First-principles data

Within r2SCAN, monoclinic MgNiIr<sub>2</sub> (C2/m) is found to have an optical reflectivity R at 450 nm of 57 %, an optical reflectivity R at 550 nm of 61 %, an optical reflectivity R at 633 nm of 64 % and an optical reflectivity R at 650 nm of 65 %.
Within r2SCAN, tetragonal Ta<sub>2</sub>WCu (P4/mmm) is found to have an optical reflectivity R at 450 nm of 53 %, an optical reflectivity R at 550 nm of 52 %, an optical reflectivity R at 633 nm of 60 % and an optical reflectivity R at 650 nm of 60 %.
Within r2SCAN, Ba2HfNbN4 (P4mm) is found to have an optical reflectivity R at 450 nm of 20 %, an optical reflectivity R at 550 nm of 14 %, an optical reflectivity R at 633 nm of 12 % and an optical reflectivity R at 650 nm of 11 %.
cubic Ta<sub>3</sub>Zn<sub>3</sub>N (Fd-3m) was studied in r2SCAN, where its optical reflectivity R at 450 nm equals 45 %, its optical reflectivity R at 550 nm equals 47 %, its optical reflectivity R at 633 nm equals 48 % and its optical reflectivity R at 650 nm equals 49 %.
Within r2SCAN, Ba2Pd3Zn5 (Ibam) is found to have an optical reflectivity R at 450 nm of 56 %, an optical reflectivity R at 550 nm of 65 %, an optical reflectivity R at 633 nm of 67 % and an optical reflectivity R at 650 nm of 67 %.
L10 NiPt (P4/mmm) was studied in r2SCAN, where its optical reflectivity R at 450 nm equals 64 %, its optical reflectivity R at 550 nm equals 67 %, its optical reflectivity R at 633 nm equals 72 % and its optical reflectivity R at 650 nm equals 72 %.
Ta4Nb3W (Pmna) was studied in r2SCAN, where its optical reflectivity R at 450 nm equals 50 %, its optical reflectivity R at 550 nm equals 48 %, its optical reflectivity R at 633 nm equals 49 % and its optical reflectivity R at 650 nm equals 50 %.
Within r2SCAN, orthorhombic NbRuSi (Ima2) is found to have an optical reflectivity R at 450 nm of 54 %, an optical reflectivity R at 550 nm of 57 %, an optical reflectivity R at 633 nm of 57 % and an optical reflectivity R at 650 nm of 56 %.
tetragonal Mn<sub>6</sub>CoNi (P4/mmm) was studied in r2SCAN, where its optical reflectivity R at 450 nm equals 56 %, its optical reflectivity R at 550 nm equals 64 %, its optical reflectivity R at 633 nm equals 63 % and its optical reflectivity R at 650 nm equals 63 %.
orthorhombic Mg<sub>3</sub>GaAl (Immm) was studied in r2SCAN, where its optical reflectivity R at 450 nm equals 78 %, its optical reflectivity R at 550 nm equals 77 %, its optical reflectivity R at 633 nm equals 76 % and its optical reflectivity R at 650 nm equals 76 %.
Within r2SCAN+rVV10, tetragonal ordered Ba<sub>0.5</sub>Sr<sub>0.5</sub>ZnBi<sub>2</sub> (I4mm) is found to have an optical reflectivity R at 450 nm of 54 %, an optical reflectivity R at 550 nm of 40 %, an optical reflectivity R at 633 nm of 37 % and an optical reflectivity R at 650 nm of 36 %.
Within r2SCAN, NbRuPtZn (I-4m2) is found to have an optical reflectivity R at 450 nm of 56 %, an optical reflectivity R at 550 nm of 56 %, an optical reflectivity R at 633 nm of 56 % and an optical reflectivity R at 650 nm of 57 %.
Within r2SCAN, hexagonal Mg<sub>14</sub>InBi (P-6m2) is found to have an optical reflectivity R at 450 nm of 86 %, an optical reflectivity R at 550 nm of 86 %, an optical reflectivity R at 633 nm of 85 % and an optical reflectivity R at 650 nm of 85 %.
tetragonal Ca<sub>2</sub>Ag<sub>3</sub>ZnAl<sub>4</sub> (P-4m2) was studied in r2SCAN, where its optical reflectivity R at 450 nm equals 51 %, its optical reflectivity R at 550 nm equals 67 %, its optical reflectivity R at 633 nm equals 66 % and its optical reflectivity R at 650 nm equals 66 %.
tetragonal ordered YAu<sub>2</sub>In<sub>0.5</sub>Al<sub>1.5</sub> (P-4m2) was studied in r2SCAN, where its optical reflectivity R at 450 nm equals 46 %, its optical reflectivity R at 550 nm equals 43 %, its optical reflectivity R at 633 nm equals 56 % and its optical reflectivity R at 650 nm equals 59 %.
Within r2SCAN, rhombohedral Cu<sub>3</sub>Ir<sub>3</sub>S<sub>8</sub> (R-3m) is found to have an optical reflectivity R at 450 nm of 33 %, an optical reflectivity R at 550 nm of 32 %, an optical reflectivity R at 633 nm of 31 % and an optical reflectivity R at 650 nm of 30 %.
hexagonal BaGaSi (P-6m2) was studied in r2SCAN, where its optical reflectivity R at 450 nm equals 35 %, its optical reflectivity R at 550 nm equals 42 %, its optical reflectivity R at 633 nm equals 38 % and its optical reflectivity R at 650 nm equals 36 %.
Ti2NbFe5B2 (P4/mbm) was studied in r2SCAN, where its optical reflectivity R at 450 nm equals 57 %, its optical reflectivity R at 550 nm equals 60 %, its optical reflectivity R at 633 nm equals 60 % and its optical reflectivity R at 650 nm equals 60 %.
SiTeSe (C2/m) was studied in r2SCAN+rVV10, where its optical reflectivity R at 450 nm equals 19 %, its optical reflectivity R at 550 nm equals 30 %, its optical reflectivity R at 633 nm equals 41 % and its optical reflectivity R at 650 nm equals 41 %.
orthorhombic MnFe<sub>3</sub>Al<sub>2</sub> (Cmmm) was studied in r2SCAN, where its optical reflectivity R at 450 nm equals 49 %, its optical reflectivity R at 550 nm equals 56 %, its optical reflectivity R at 633 nm equals 59 % and its optical reflectivity R at 650 nm equals 59 %.
rhombohedral YSc<sub>2</sub>MgAu<sub>4</sub> (R-3m) was studied in r2SCAN, where its optical reflectivity R at 450 nm equals 41 %, its optical reflectivity R at 550 nm equals 51 %, its optical reflectivity R at 633 nm equals 59 % and its optical reflectivity R at 650 nm equals 60 %.
Within r2SCAN, tetragonal Y<sub>2</sub>RhAl<sub>8</sub> (P4/mmm) is found to have an optical reflectivity R at 450 nm of 60 %, an optical reflectivity R at 550 nm of 56 %, an optical reflectivity R at 633 nm of 54 % and an optical reflectivity R at 650 nm of 54 %.
Sc3ZnC4 (Immm) was studied in r2SCAN, where its optical reflectivity R at 450 nm equals 36 %, its optical reflectivity R at 550 nm equals 42 %, its optical reflectivity R at 633 nm equals 40 % and its optical reflectivity R at 650 nm equals 40 %.
Sc6C2AsS3 (C2/m) was studied in r2SCAN, where its optical reflectivity R at 450 nm equals 33 %, its optical reflectivity R at 550 nm equals 38 %, its optical reflectivity R at 633 nm equals 37 % and its optical reflectivity R at 650 nm equals 36 %.
Within r2SCAN, monoclinic La<sub>3</sub>Cu<sub>4</sub>Ge<sub>2</sub> (C2/m) is found to have an optical reflectivity R at 450 nm of 41 %, an optical reflectivity R at 550 nm of 45 %, an optical reflectivity R at 633 nm of 52 % and an optical reflectivity R at 650 nm of 53 %.
rhombohedral Bi<sub>10</sub>Te<sub>3</sub> (R-3m) was studied in r2SCAN+rVV10, where its optical reflectivity R at 450 nm equals 77 %, its optical reflectivity R at 550 nm equals 73 %, its optical reflectivity R at 633 nm equals 67 % and its optical reflectivity R at 650 nm equals 66 %.
orthorhombic Ni<sub>6</sub>Zn<sub>5</sub>Sn (Cmmm) was studied in r2SCAN, where its optical reflectivity R at 450 nm equals 37 %, its optical reflectivity R at 550 nm equals 52 %, its optical reflectivity R at 633 nm equals 61 % and its optical reflectivity R at 650 nm equals 62 %.
Within r2SCAN, Y2Pt4ZnSn3 (P-4m2) is found to have an optical reflectivity R at 450 nm of 38 %, an optical reflectivity R at 550 nm of 40 %, an optical reflectivity R at 633 nm of 51 % and an optical reflectivity R at 650 nm of 52 %.
cubic Ba<sub>4</sub>MnTa<sub>3</sub>O<sub>12</sub> (Im-3m) was studied in r2SCAN+U, where its optical reflectivity R at 450 nm equals 13 %, its optical reflectivity R at 550 nm equals 10 %, its optical reflectivity R at 633 nm equals 10 % and its optical reflectivity R at 650 nm equals 10 %.
hexagonal Zr<sub>4</sub>C<sub>2</sub>PS (P-6m2) was studied in r2SCAN, where its optical reflectivity R at 450 nm equals 43 %, its optical reflectivity R at 550 nm equals 37 %, its optical reflectivity R at 633 nm equals 45 % and its optical reflectivity R at 650 nm equals 47 %.
tetragonal Zr<sub>2</sub>Ni<sub>9</sub>Sn (P4/mmm) was studied in r2SCAN, where its optical reflectivity R at 450 nm equals 55 %, its optical reflectivity R at 550 nm equals 61 %, its optical reflectivity R at 633 nm equals 66 % and its optical reflectivity R at 650 nm equals 66 %.
rhombohedral Mn<sub>3</sub>Sn<sub>2</sub>Se<sub>2</sub> (R-3m) was studied in r2SCAN, where its optical reflectivity R at 450 nm equals 44 %, its optical reflectivity R at 550 nm equals 47 %, its optical reflectivity R at 633 nm equals 48 % and its optical reflectivity R at 650 nm equals 48 %.